Simulation summary

[DFT (r2SCAN)] melt-quenched amorphous InGaZnO₄ (quench rate 270 K/ps), O atom (bonded to 2 In and 1 Ga; 3.46 Å from the defect) at an O vacancy holding one H (charge -1; as H on metal; the missing O was bonded to 1 In and 3 Zn; nearest metals In at 1.6 Å, In at 1.8 Å, Zn at 2.0 Å, Zn at 3.6 Å and In at 3.9 Å) (remark: such values missed their lab check; a learned potential made the glass; metals trap two of the electrons, and in HSE06 such forms are almost never as stable as charge +1; includes a lasting rearrangement of the glass): ¹⁷O quadrupole coupling constant (C_Q) = 4.62 MHz, electric field gradient asymmetry parameter = 0.49